{"compound": "Fe3 Ge1 Ta2", "space_group": "P63/mmc, No. 194", "system": "(0001) face", "method": "r²SCAN", "WF [eV]": 4.2}